Simulation summary

According to DFT-r2SCAN, Zn substituting for Ni in NiCuSn2 in Pmma (1 in 8) has a cell parameter a of 5.073 Å, a unit cell dimension b of 4.032 Å, a lattice constant c of 7.075 Å, an average distance from the impurity site to the 9 nearest atoms of 2.680 Å and a ΔV_atom/V_atom of 0.503 %.
According to SCAN+rVV10, substitutional Bi on the Mo site (site 3 of 3) in a sheet of W2Mo3S2Se8 (1/6 substitution) (remark: doubtful) has a net magnetic moment of the simulation cell (spin only) of 1 Bohr magnetons and a highest spin magnetic moment among all atomic sites of 0.787 Bohr magnetons.
At the DFT-r2SCAN level, substitutional P on the S site (site 5 of 8) in Mg3Zn5S8 in P3m1 (1/24 substitution) shows a computed largest spacing between adjacent energy levels near the Fermi level of 2.330 eV and a computed ε(lowest unoccupied) − ε(highest occupied) of 0.000 eV.
At the HISS level, Fe2Co3Pt4 in C2/m shows a N(E) within ~0.4 eV of EF of 0.277 states/eV per atom, a degree of spin polarisation around EF of -31.28 % and a highest spin magnetic moment among all atomic sites of 3.599 Bohr magnetons.
According to PET-OMAD-S (machine-learned potential), SrAg3Al2 in P6/mmm has a formation energy per atom of -0.3 eV per atom.
At the r2SCAN+D3(BJ) level, substitutional Bi on the Si site (site 1 of 4) in TiSi2C3 in Cm (1/16 substitution) shows a net magnetic moment of the simulation cell (spin only) of 1 Bohr magnetons and a highest spin magnetic moment among all atomic sites of 0.111 Bohr magnetons.
According to HSE12s, MgScAu2(110) in Fm-3m (slab thickness = 14.0 Å) has a N(E) within ~0.2 eV of EF of 0.470 states/eV per atom.
According to DFT-r2SCAN, substitutional Co on the Li site (site 3 of 3) in beta-Li3TaO4 in C2/c (1/12 substitution) has a net magnetic moment of the simulation cell (spin only) of 2 Bohr magnetons and a highest spin magnetic moment among all atomic sites of 1.963 Bohr magnetons.